First-principles data

rhombohedral Sr2AsI (space group R-3m) / GLLB-SC / conduction-band effective mass 0.47 m_e
Mg2IrCuO6 (space group R3) / PET-OMat-S (machine-learned potential) / Voigt–Reuss–Hill shear modulus 52.65 GPa / E_VRH 140.4 GPa / elastic tensor component C11 234.6 GPa / elastic tensor component C12 114.1 GPa / elastic tensor component C13 93.77 GPa / elastic tensor component C33 199.2 GPa
monoclinic NiPd3Mo (space group C2/c) / GGA-PBEsol / cell volume per atom 13.8 A^3/atom
monoclinic NbTl2Br6 (space group C2/m) / GGA-PBEsol / electronic DOS in a window of about ±0.2 eV centered on the Fermi energy 0.952 states/eV per atom
orthorhombic Bi2FeRhO8 (space group Cmmm) / DFT-LDA / total magnetic moment per atom 0.34 μ_B/atom
monoclinic C10H4N2S2 (space group P2_1/c), biaxially strained by +3% in the (010) plane, cell otherwise fixed / DD-r²SCANH / calculated minimum vertical band gap 3.971 eV
orthorhombic PbAg2SSe2 (space group Cmc2_1), lattice parameters set to Ag2SnSSe2 values / GGA-PBEsol / electronic DOS in a window of about ±0.4 eV centered on the Fermi energy 0.436 states/eV per atom
V2GaB (space group P63/mmc), on the lattice of V2GaC / r2SCAN meta-GGA / calculated electronic band gap 0.00 eV
rhombohedral Cd3HgSe2Te2 (space group R3m), (10-10)-plane biaxial strain: -1% / SOGGA / cell volume per atom 30.7 A^3/atom
Mn4SnSe8 (space group R-3m), spins alternating (10-10) planes / r2SCAN meta-GGA / ρ_calc 5.176 g cm⁻³ / mean nearest-neighbor separation 2.558 Å
orthorhombic Sn2InAl2PtSr3 (space group Amm2) / LAK / electronic DOS in a window of about ±0.2 eV centered on the Fermi energy 0.391 states/eV per atom
Sn3ZnTe4 (space group R-3m) / HSE06 hybrid DFT / cell volume per atom 29.8 A^3/atom